First-principles data

Task: estimate the TASK result for Mg4STe3 [#8].
Answer: me* 0.41 mₑ

Task: estimate the r2SCAN+rVV10 result for MgCd2As2 [#164] (remark: doubtful).
Answer: me* 0.04 mₑ

Task: estimate the mBJ result for AuGaSe2 [I-42d] (remark: doubtful: the gap is so narrow that the bands may be inverted).
Answer: me* 0.05 mₑ

Task: estimate the r2SCAN result for Hg3Te2I2 [#199].
Answer: me* 0.29 mₑ

Task: estimate the PBEsol result for CaLuLiS3 [C2/m].
Answer: me* 0.36 mₑ

Q: What does rMS-RPBEl give for CsRbPb2I6 [Pmn21]?
A: The me* is 0.63 mₑ.

Q: What does LDA give for CaCdZnTe2Se [#5]?
A: The me* is 0.13 mₑ.

Q: What does r2SCAN give for Li2CaI4 [#12]?
A: The me* is 0.82 mₑ.

Q: What does MS-PBEl give for Li2CdTiO4 [I-4]?
A: The me* is 0.65 mₑ.

Task: estimate the r2SCAN result for Cs3RbI4 [#65].
Answer: me* 0.36 mₑ

Task: estimate the mTASK result for Rb2Au2Se3S [Amm2].
Answer: me* 0.77 mₑ

Q: What does PBEsol give for Ga2AlP2Sb [#44]?
A: The me* is 0.20 mₑ.

Task: estimate the PBEsol result for AgHg2AlS4 [#121].
Answer: me* 0.09 mₑ

Task: estimate the HSE06 result for Al2CO [#166].
Answer: me* 0.30 mₑ

Q: What does PBEsol give for Sn2Ge2RuP4 [P1]?
A: The me* is 0.18 mₑ.

Q: What does r2SCAN give for ScYN2 [#65]?
A: The me* is 0.22 mₑ.